First-principles data

DFT (PBEsol) gives a neutral Al vacancy in RuAl12 in Im-3 (26-atom cell, Al-rich) an energy of formation of 1.0 eV.
TM predicts that neutral B at an interstitial site (Bᵢ) in RuRh₂Al₃ in P4/mmm (24-atom cell, from the pure elements) (remark: doubtful: it includes the strain energy of another functional's geometry) has an energy of formation of 2.2 eV.
MACE-MPA-0+D3(BJ) (machine-learned potential) gives a neutral K interstitial in KCuSe in P63/mmc (24-atom cell, from the pure elements) an energy of formation of 1.8 eV.
DFT (PBEsol) gives a neutral Nd vacancy defect (Vac_Nd) in NdNi₂B₂C in I4/mmm (30-atom cell, from the pure elements) an energy of formation of 4.7 eV.
HSE06 hybrid DFT predicts that a neutral O vacancy defect (Vac_O) (next to 1 P) in stillwellite-type SrBPO₅ (24-atom cell, from the pure elements) has an energy of formation of 4.5 eV.
r2SCAN meta-GGA gives neutral In on the Au site (In_Au) (next to 1 Au, 1 In and 6 Sn) in Au₂InSn₃ in P6̄m2 (36-atom cell, from the pure elements) (remark: doubtful) an energy of formation of 0.4 eV.
r2SCAN meta-GGA predicts that a neutral N vacancy defect (Vac_N) in RbC₂N₂I₃ in Pmmn (32-atom cell, from the pure elements) has an energy of formation of 3.9 eV.
PET-OMat-S (machine-learned potential) gives a neutral La vacancy defect (Vac_La) (6-fold site) in La₈As₃P₃N in R3̄m (30-atom cell, from the pure elements) an energy of formation of 5.2 eV.